Simulation summary

With r2SCAN+rVV10, we obtain for the reaction CCTBA → Co2(CO)5(C6H10)* + CO (CCTBA = dicobalt hexacarbonyl tert-butylacetylene) on a-SiO₂ with a surface OH coverage of 4.1 per nm² (1.45 nm² cell) (remark: one patch of a glass that a learned potential made; the saddle may be that of another motion; the slab has a lower form) a Bader charge of the reacting O atom at the transition state of -1.50 e, a Bader charge of the reacting Co atom at the transition state of 0.68 e and a Bader charge of the reacting C atom at the transition state of 1.20 e.

Calculations on the etch step HBr(g) → Br (on 1 Al) + H (on 1 O) (HBr splitting its H-Br bond, starting over Al and O) on amorphous Al₂O₃ with an areal fluorine density of 7.2 atoms/nm² (1.11 nm² cell) with r2SCAN+rVV10 (remark: one patch of a glass that a learned potential made; the surface is metastable, as it has a lower form; charges from the smooth valence density) yield a Bader charge of the reacting O atom at the transition state of -1.57 e, a Bader charge of the reacting Al atom at the transition state of 2.51 e, a Bader charge of the reacting Br atom at the transition state of -0.43 e and a Bader charge of the reacting H atom at the transition state of 0.37 e.